PBEsol gives single-layer Ga2Se3 with an α-In2Se3-type structure (at -2% biaxial strain, in a form that is polar, but stacked as AbBaC, on the polar form's lattice) (remark: not checked against measurements; the gap closes away from the polar form, so it's sensitive to the k-mesh) a total-energy difference E − E(polar) of 16.53 meV per 5-atom cell.